Calculated properties

AcCr2O8Rb (#164) by HSE06 hybrid DFT → calculated minimum direct band gap 4.29 eV, calculated band gap with SOC 4.26 eV, calculated lowest direct energy gap with spin–orbit effects 4.26 eV